## tetragonal CaFCl in P4/nmm, O_F, under +0.75% of biaxial strain in the (001) plane, 25% O
PBE results
net spin moment of the cell: 1 μB
largest spin moment on one atom: 0.478 μB

## cubic KI in Pm-3m, Te_I, 1 in 16
PBE+D4 results
net spin moment of the cell: 0.991 μB
largest spin moment on one atom: 0.350 μB

## tetragonal Sr2TiMnO6 in I4/m, Vac_O× (site 1 of 2), 40-atom cell
LDA results
net spin moment of the cell: 12 μB
largest spin moment on one atom: 2.643 μB

## trigonal PbBr2 in P3m1, Vac_Br× (site 2 of 6), 36-atom cell
rVV10 results
remark: doubtful: the moment doesn't fit the electron count, so bands are partly filled on this k-mesh
net spin moment of the cell: 0.778 μB
largest spin moment on one atom: 0.085 μB

## hexagonal Al2SeS in P-6m2, P_Se, 1 in 18
PBE+D3(BJ) results
net spin moment of the cell: 1 μB
largest spin moment on one atom: 0.168 μB

## MgCdZnO3 in Cmc21, N substituting for O (next to 1 Cd, 1 Mg and 2 Zn), 16.7% N
PBE results
net spin moment of the cell: 1 μB

## zinc-blende GaAs in F-43m, Fe_Ga, 1 in 16
LDA results
remark: doubtful: the moment doesn't fit the electron count, so bands are partly filled on this k-mesh
net spin moment of the cell: 3.889 μB
largest spin moment on one atom: 2.913 μB

## tetragonal MoWO6 in P4mm, Vac_O× (next to 1 W), 32-atom cell
PBEsol results
remark: doubtful
net spin moment of the cell: 0.211 μB
largest spin moment on one atom: 0.028 μB

## monoclinic InGaAl2O6 in Cm, N_O (next to 2 Al, 1 Ga and 1 In), 1 in 18
PBE+D3 results
net spin moment of the cell: 1 μB
largest spin moment on one atom: 0.718 μB

## wurtzite InN in P63mc, Hg substituting for In, 1 in 18
r2SCAN results
remark: doubtful: the moment doesn't fit the electron count, so bands are partly filled on this k-mesh
net spin moment of the cell: 0.859 μB
largest spin moment on one atom: 0.143 μB

## tetragonal In3GaAl2P6 in P-4m2, Vac_P× (site 3 of 3), 24-atom cell
r2SCAN+D3(BJ) results
remark: doubtful
net spin moment of the cell: 0.158 μB
largest spin moment on one atom: 0.014 μB

## Zr4PtPd3Si4 in Pm, V substituting for Zr (site 2 of 4), 1 in 8
AM05 results
remark: doubtful: the moment doesn't fit the electron count, so bands are partly filled on this k-mesh
net spin moment of the cell: 0.763 μB
largest spin moment on one atom: 0.795 μB

## LaSeBr in Pnma, S substituting for Br, 25% S
MS2 results
net spin moment of the cell: 1.001 μB
largest spin moment on one atom: 0.338 μB

## Cs2Se in Pnma, neutral Cs vacancy (3-fold site), 24-atom cell
PBE results
remark: doubtful: the moment doesn't fit the electron count, so bands are partly filled on this k-mesh
net spin moment of the cell: 0.600 μB
largest spin moment on one atom: 0.039 μB

## InGaAs2 in P3m1, neutral As vacancy (next to 4 In), 32-atom cell
LDA results
remark: doubtful
net spin moment of the cell: 0.146 μB
largest spin moment on one atom: 0.030 μB

## rhombohedral GaAlN2 in R3m, C_N (next to 1 Al and 3 Ga), 1 in 14
revPBE+D3(BJ) results
remark: doubtful: the moment doesn't fit the electron count, so bands are partly filled on this k-mesh
net spin moment of the cell: 0.847 μB
largest spin moment on one atom: 0.336 μB

## CdI2-type MgI2 in P-3m1, S_I, 1 in 18
PBE+D3(BJ) results
net spin moment of the cell: 0.998 μB
largest spin moment on one atom: 0.384 μB

## tetragonal Pb2AlTaO6 in P4/mmm, Vac_O× (next to 2 Ta), 30-atom cell
PBE results
net spin moment of the cell: 0.082 μB
largest spin moment on one atom: 0.006 μB

## monoclinic RbCOF3 in P2_1/c, N_O, 1 in 4
PBEsol results
net spin moment of the cell: 1 μB
largest spin moment on one atom: 0.357 μB

## orthorhombic SnGe2N4 in Imma, C_N (next to 3 Ge and 1 Sn), 1 in 16
PBEsol results
net spin moment of the cell: 1 μB
largest spin moment on one atom: 0.298 μB

## InAlPAs in P3m1, neutral As vacancy (site 3 of 3), 36-atom cell
LDA results
remark: doubtful
net spin moment of the cell: 0.333 μB
largest spin moment on one atom: 0.084 μB

## paramelaconite (Cu4O3), Vac_O× (site 1 of 2), 28-atom cell
r2SCAN results
remark: doubtful
net spin moment of the cell: 5.712 μB

## Ga2Al2SiO8 in Cm, N substituting for O (next to 2 Al and 1 Si), 12.5% N
LDA results
net spin moment of the cell: 1 μB
largest spin moment on one atom: 0.280 μB

## HfZrSi2O8 in I-4m2, neutral Si vacancy (site 1 of 2), 36-atom cell
PBEsol results
net spin moment of the cell: 4 μB
largest spin moment on one atom: 0.787 μB